DFT results

Compound & Symmetry & Case & Method & Remark & Isotropic ¹³C hyperfine coupling a [MHz] & Axial ¹³C hyperfine coupling b (A∥ = a + 2b) [MHz] \\
\hline
4H-SiC & P63mc & Be on Si's site next to interstitial O, 4H polytype, charge -1, spin 1/2, on the quasi-cubic site of Si, about Cs symmetry, nucleus: C with 4 Si at 1.86 to 1.90 Å, 2.83 Å from the atom with the most spin, mean of 2 alike & r2SCAN on HSE06 geometries & in a test radical the isotropic part was over 25% off the all-electron value & 19.3 & 3.07 \\